First-principles data

Task: estimate the r²SCAN result for Zr<sub>4</sub>PdZn<sub>3</sub> (P4/mmm, no. 123).
Answer: bare intraband plasma frequency ħω_p 2.84 eV, lowest of the three principal unscreened plasma energies 2.04 eV, lowest plasmon energy 14.99 eV, opaque-surface solar absorptance α<sub>sol</sub> 42 %, luminous transmittance T<sub>lum</sub> for a 10 nm thin film 22 % and hyperbolic bandwidth 0.00 eV

Task: estimate the r²SCAN result for Sr<sub>2</sub>Pd<sub>4</sub>Zn<sub>3</sub>Al (P-4m2, no. 115).
Answer: bare intraband plasma frequency ħω_p 4.49 eV, lowest of the three principal unscreened plasma energies 3.72 eV, lowest plasmon energy 10.33 eV, quasi-static Q<sub>LSPR</sub> (−ε<sub>1</sub>/ε<sub>2</sub>) at 633 nm 0.89, opaque-surface solar absorptance α<sub>sol</sub> 30 % and luminous transmittance T<sub>lum</sub> for a 10 nm thin film 36 %

Q: What does r²SCAN give for Ca2Mg3Cd (P63/mmc)?
A: The bare intraband plasma frequency ħω_p is 3.95 eV, the lowest of the three principal unscreened plasma energies is 3.82 eV, the lowest plasmon energy is 10.04 eV, the quasi-static Q<sub>LSPR</sub> (−ε<sub>1</sub>/ε<sub>2</sub>) at 633 nm is 1.8, the opaque-surface solar absorptance α<sub>sol</sub> is 24 % and the luminous transmittance T<sub>lum</sub> for a 10 nm thin film is 39 %.

Q: What does r²SCAN give for CaCu2Si (R3m)?
A: The bare intraband plasma frequency ħω_p is 4.95 eV, the lowest of the three principal unscreened plasma energies is 2.74 eV, the lowest plasmon energy is 13.19 eV, the quasi-static Q<sub>LSPR</sub> (−ε<sub>1</sub>/ε<sub>2</sub>) at 633 nm is 0.45, the opaque-surface solar absorptance α<sub>sol</sub> is 43 % and the luminous transmittance T<sub>lum</sub> for a 10 nm thin film is 44 %.